Computed values

NaB2 (space group P6/mmm) by r2SCAN meta-GGA -> density ρ 2.17 g/cm^3, crystal binding energy relative to isolated atoms 4.23 eV per atom, Fermi-level density of states 0.313 per eV per atom
Cs2TeSe3 (space group Cm) by r2SCAN+rVV10 -> density ρ 4.30 g/cm^3, crystal binding energy relative to isolated atoms 2.87 eV per atom
Sc2CF2 (space group P-3m1) by r2SCAN+D4 -> density ρ 3.78 g/cm^3, ΔE vs. competing phases -105 meV/atom
Ga13Sb10H3Te3 (space group Cm) by r2SCAN+D4 -> density ρ 5.27 g/cm^3, ΔE vs. competing phases 43 meV/atom
LiGa2 (space group I4/mmm) by r2SCAN meta-GGA -> density ρ 4.60 g/cm^3, ΔE vs. competing phases 182 meV/atom, crystal binding energy relative to isolated atoms 2.53 eV per atom, Fermi-level density of states 0.25 per eV per atom
(AsBr3)(BrCl)3 (space group R3) by rev-vdW-DF2 -> density ρ 3.46 g/cm^3, ΔE vs. competing phases 129 meV/atom
Li6SrIr3 (space group P-62m) by r2SCAN meta-GGA -> density ρ 5.86 g/cm^3, crystal binding energy relative to isolated atoms 3.35 eV per atom, Fermi-level density of states 0.666 per eV per atom
Si3P2 (space group C2/m) by r2SCAN meta-GGA -> density ρ 2.22 g/cm^3, ΔE vs. competing phases 36 meV/atom, crystal binding energy relative to isolated atoms 4.26 eV per atom
AgI3 (space group R-3m) by r2SCAN+rVV10 -> density ρ 5.31 g/cm^3, crystal binding energy relative to isolated atoms 1.98 eV per atom
AlTi4N5 (space group P3m1), no spin by r2SCAN meta-GGA -> density ρ 4.84 g/cm^3, crystal binding energy relative to isolated atoms 6.42 eV per atom, Fermi-level density of states 0.31 per eV per atom
Ba2CdCl6 (space group P-62m) by r2SCAN+rVV10 -> density ρ 4.33 g/cm^3, ΔE vs. competing phases 78 meV/atom, crystal binding energy relative to isolated atoms 3.94 eV per atom
Ti2AlB2 (space group P63/mmc) by r2SCAN meta-GGA -> density ρ 3.99 g/cm^3, ΔE vs. competing phases 16 meV/atom, crystal binding energy relative to isolated atoms 5.90 eV per atom, Fermi-level density of states 0.31 per eV per atom
Li15Cu8Al6 (space group R-3m) by r2SCAN meta-GGA -> density ρ 3.26 g/cm^3, ΔE vs. competing phases 28 meV/atom, crystal binding energy relative to isolated atoms 2.76 eV per atom, Fermi-level density of states 0.31 per eV per atom
phase III sodium sulfate by r2SCAN meta-GGA -> density ρ 2.74 g/cm^3, ΔE vs. competing phases -141 meV/atom, crystal binding energy relative to isolated atoms 4.32 eV per atom [measured: density = 2.697 g/cm³ (III, 298 K); Na2SO4 (Fddd): cohesive energy = 2877.2 kJ/mol (298 K)]
LiGaSn2 (space group Imma) by r2SCAN+rVV10 -> density ρ 5.33 g/cm^3, ΔE vs. competing phases 42 meV/atom, crystal binding energy relative to isolated atoms 3.09 eV per atom, Fermi-level density of states 0.05 per eV per atom
Li2AuGe (space group F-43m) by r2SCAN meta-GGA -> density ρ 7.99 g/cm^3, ΔE vs. competing phases -34 meV/atom, crystal binding energy relative to isolated atoms 3.11 eV per atom, Fermi-level density of states 0.25 per eV per atom
Ag2WO4 (space group Pmn21) by r2SCAN meta-GGA -> density ρ 7.14 g/cm^3, crystal binding energy relative to isolated atoms 4.93 eV per atom [measured: Ag2WO4 (high-temperature, Pnn2): density = 7.88 g/cm³]
Yb2SnH2 (space group I4/mmm) by r2SCAN meta-GGA -> density ρ 8.82 g/cm^3, ΔE vs. competing phases -69 meV/atom, crystal binding energy relative to isolated atoms 3.19 eV per atom, Fermi-level density of states 1.56 per eV per atom
titanium dibromide (TiBr2) (space group P63/mmc) by optB86b-vdW -> density ρ 5.09 g/cm^3 [measured: TiBr2 (CdI2 type, P-3m1): density = 4.66 g/cm³ (X-ray diffraction)]
CaPd2P2 (space group I4/mmm) by r2SCAN meta-GGA -> density ρ 6.28 g/cm^3, crystal binding energy relative to isolated atoms 4.34 eV per atom, Fermi-level density of states 0.348 per eV per atom
VPtIn (space group F-43m) by DFT (PBE) -> density ρ 10.34 g/cm^3, ΔE vs. competing phases 280 meV/atom, crystal binding energy relative to isolated atoms 4.61 eV per atom
Hg2Nb4O5 (space group P4/mmm) by r2SCAN meta-GGA -> density ρ 8.20 g/cm^3, ΔE vs. competing phases 107 meV/atom, crystal binding energy relative to isolated atoms 5.59 eV per atom, Fermi-level density of states 0.31 per eV per atom
Ba2IrC2 (space group P-3m1) by DFT (PBE) -> density ρ 6.82 g/cm^3, ΔE vs. competing phases -106 meV/atom, crystal binding energy relative to isolated atoms 5.56 eV per atom, Fermi-level density of states 0.77 per eV per atom
Sm3SnC (space group Pm-3m) by DFT (PBEsol) -> density ρ 7.93 g/cm^3, Fermi-level density of states 0.39 per eV per atom
Zr3Mo2TeS9 (space group P312) by r2SCAN+rVV10 -> density ρ 4.37 g/cm^3, ΔE vs. competing phases 17 meV/atom, crystal binding energy relative to isolated atoms 5.40 eV per atom
CsPt3Pb3 (space group R-3m) by r2SCAN meta-GGA -> density ρ 10.95 g/cm^3, ΔE vs. competing phases 256 meV/atom, crystal binding energy relative to isolated atoms 3.81 eV per atom, Fermi-level density of states 0.76 per eV per atom
AgTe3I (space group Pmna) by r2SCAN+rVV10 -> density ρ 6.01 g/cm^3, ΔE vs. competing phases 2 meV/atom, crystal binding energy relative to isolated atoms 2.54 eV per atom
LiBaN (space group P42/mmc) by r2SCAN meta-GGA -> density ρ 4.25 g/cm^3, crystal binding energy relative to isolated atoms 3.29 eV per atom, Fermi-level density of states 0.04 per eV per atom
TiTaH3 (space group R3m) by r2SCAN meta-GGA -> density ρ 9.05 g/cm^3, crystal binding energy relative to isolated atoms 4.28 eV per atom, Fermi-level density of states 0.328 per eV per atom
Ti4ON3 (space group Pm-3m) by r2SCAN meta-GGA -> density ρ 5.44 g/cm^3, ΔE vs. competing phases 59 meV/atom, crystal binding energy relative to isolated atoms 6.59 eV per atom, Fermi-level density of states 0.47 per eV per atom
TlReO4 (space group I41/a) by r2SCAN meta-GGA -> density ρ 6.89 g/cm^3, ΔE vs. competing phases -171 meV/atom, crystal binding energy relative to isolated atoms 5.16 eV per atom [measured: TlReO4 (phase not stated): density = 6.89 g/cm³]
HfTaCN (space group P4/mmm) by r2SCAN meta-GGA -> density ρ 14.08 g/cm^3, crystal binding energy relative to isolated atoms 7.92 eV per atom, Fermi-level density of states 0.31 per eV per atom